formula & space group & case & functional & remark & result \\
\hline
alpha-Ga2O3 & R-3c & interstitial Ta & r2SCAN with HSE06 band edges & a lower state may be missing; spin-orbit coupling matters here, and is left out; less sure for a partly filled d or f shell; an unsure finite-size correction; the host's gap may be too narrow & (+5/+3) transition level above the valence band 3.14 eV; (+5/+3) transition level below the conduction band 1.50 eV \\
bare Mo(110) vs. AlN(0001) with θ(NH$_2$) = 0.75 and θ(NH$_3$) = 0.25 per top Al atom & - & initial uptake of MoCl5 after the inhibitor (dimethylamino)trimethylsilane (100 Pa; a full layer wherever it stays), P$_{prec}$ = 10 Pa & transition-state theory on r2SCAN+rVV10 (no better than guessing on published processes) & this method missed its lab check on sticking probabilities; first steps on ideal surfaces, not a film's selectivity; this approach missed its lab check on selectivity; uptake on AlN may be too low; uptake on Mo(110) may be too high & log10 of the uptake rate ratio of Mo(110) to AlN at 250 °C 3.2; log10 of the uptake rate ratio of Mo(110) to AlN at 400 °C 3.6; log10 of the uptake rate ratio of Mo(110) to AlN at 550 °C 3.8 \\
interstitial O in amorphous In-Ga oxide (In:Ga = 1:5) & - & at a site where it rests at charge 0 as a peroxide ion, with O bonded to Ga at 1.95 Å, Ga at 1.98 Å, and O bonded to Ga at 1.92 Å, In at 2.58 Å & r²SCAN & a learned potential made the glass; not checked against measurements, and a related check on crystals missed; the RPA puts such levels lower in energy; one site in one model & (0/-2) transition level below the conduction band 1.37 eV \\
[ZnF$_3$(OH)(H$_2$O)]2- (solvent: water) & - & triangular bipyramid, multiplicity 1 & B3LYP-D4/C-PCM with 12 explicit outer waters & - & average first-shell Zn–F distance 2.007 Å; mean Zn–OH bond distance 1.956 Å; mean Zn–O(aqua) distance 2.326 Å; number of hydrogen bonds accepted from the solute by outer-shell water molecules 2; number of H-bonds accepted by the solute from the outer waters 10 \\
amorphous multicomponent oxide with In, Ga and Zn cations in a mole ratio of 5:1:6 & - & O atom (bonded to 1 In and 3 Zn at 1.98 to 2.17 Å), pristine, quenched model 2 & HSE06 on r2SCAN geometries & such values missed their lab check; a learned potential made the glass & nuclear quadrupole coupling constant C_Q of ¹⁷O -5.21 MHz \\
reactant complex of the gas-phase protolysis Co(tmeda)Cl2 + HCOOH → Co(tmeda)(HCOO)Cl + HCl & - & quartet; tmeda: tetramethylethylenediamine & r2SCAN-D4//ωB97X-D3(BJ) & not checked against measurements & relative enthalpy at 298 K (vs. separated reactants) -55.7 kJ mol⁻¹ \\
Ni at the Σ7 (321)/[$\bar{1}$11] symmetric tilt GB in bcc W & - & W-site substitution, d = 2.1 Å from the GB plane, GB area per solute 0.94 nm² & r²SCAN & this method missed its lab check & solute segregation energy, referenced to a substitutional site in bulk W (negative values favour segregation) -0.58 eV \\
bare Ru(0001) & - & band of the symmetric C-H stretch of CH2 bonded to C and S (one mode per cell) at the reacting site after the step EtSH → SEt* + H* (EtSH dissociates at a bond to H), 1.0 nm² cell & r2SCAN+rVV10 & such values missed their lab check in r2SCAN+rVV10; the product may have lower forms & ν̃_harm 3039 cm⁻¹; anharmonic frequency (Morse estimate) 2909 cm⁻¹; harmonic wavenumber after deuteration (H → D) 2207 cm⁻¹ \\
unsupported 4-cation-layer (010) slab cleaved from ferroelectric o-Hf$_{0.5}$Zr$_{0.5}$O$_2$ (Pca21) & - & P$_s$ along c, interleaved Hf and Zr atomic layers, nothing adsorbed & PBEsol on r2SCAN+rVV10 geometries & not checked against measurements & surface energy per unit area (mean of both faces) 1.8 J/m^2; E − E(bulk monoclinic P21/c) 796.3 meV per cation; E$_{rel}$ of the parent crystal (reference: bulk monoclinic P21/c) 55.2 meV per cation; size of the vacuum-level shift from one face to the other 0.00 eV \\
gaseous IrHF2 & - & - & PBE0-D3(BJ) & - & energy of the broken-symmetry singlet relative to the triplet 29.2 kJ mol⁻¹ \\
antipolar orthorhombic (Pbca) HfO2 with Si on 6.25% of the cation sites & - & clamped to the polar phase's (001) plane at -3% biaxial strain, in its own lowest orientation, one quasi-random Hf30Si2O64 cell & r2SCAN+rVV10 & - & ECN(Si) 4.7; d$_{mean}$(Si), bond length 1.760 Å; ECN(Hf) 6.7; d$_{mean}$(Hf), bond length 2.125 Å; ECN(O) 3.2; d$_{mean}$(O), bond length 2.082 Å \\
TiN(111) capped by 1 ML O in the next-layer N positions, with one in three O bearing H & - & reaction O-H* + MoO2Cl2 → O-MoO2Cl* + HCl at a full inhibitor layer of trimethoxy(propyl)silane (bound by Si(nPr)(OMe)3 + H* → SiC5H13O2* + CH4O; 1.8 per nm²), less one molecule per cell,, supercell area of 1.62 nm² & rev-vdW-DF2//r2SCAN+rVV10 & not checked against measurements & reaction energy to the fully separated products, referenced to the separated reactants -0.21 eV \\
diamond cubic Si & Fd$\bar{3}$m, cubic & (Cu$_\text{i}$–Zn$_\text{Si}$) defect complex, charge 0, spin 1/2, about Cs symmetry, nucleus: Si with 4 Si at 2.36 to 2.37 Å, 2.36 Å from the atom with the most spin, mean of 2 alike & DD-PBE0 on HSE06 geometries & the isotropic part lacks core polarization & A$_{iso}$(²⁹Si) -5.10 MHz; axial component b of the ²⁹Si hyperfine tensor (A∥ = a + 2b) -3.81 MHz \\
Mo(110)-(2×1)-O (θ = 1/2, 3-fold hollow sites) & - & Ru atom (bonded to 7 C) of intact adsorbed tricarbonyl(2,3-dimethylbutadiene)ruthenium, adsorbate coverage of 0.89 per nm² & r2SCAN ΔSCF on r2SCAN+rVV10 geometries & its lab check passed, but had no case like this; its calibration, in a metal, may not carry over; at best metastable, as a reacted form is lower; less sure for a transition metal in a compound & Fermi-referenced Ru 3d5/2 XPS binding energy calibrated to a single measured peak 280.68 eV \\
amorphous HfO$_2$/amorphous InGaZnO$_4$ heterostructure & - & O atom (bonded to 3 Ga at 1.88 to 2.00 Å; 2.9 Å from the defect's centre; 4.8 Å into the amorphous InGaZnO4 from the interface) at an O vacancy (charge 0; 6.5 Å into the amorphous InGaZnO4 from the interface) in a stack & PBEsol ΔSCF on HSE06 geometries & atoms' shifts narrowly missed their lab check; one small model of the interface & O 1s CLS vs. mean BE inside defect-free a-InGaZnO$_4$ 0.65 eV; initial-state component of the O 1s binding-energy shift, referenced to the average peak position inside the pristine a-InGaZnO$_4$ 0.69 eV; O 1s binding energy shift arising from final-state effects, relative to the average line inside the amorphous InGaZnO$_4$ in the absence of the defect -0.04 eV \\
surface reaction CoH* + H* = Co* + H$_2$* on the (0001) facet of Co & - & - & RPBE//rev-vdW-DF2 & this method puts whole depositions too far uphill & ΔE of reaction with adsorbates at infinite separation 0.46 eV \\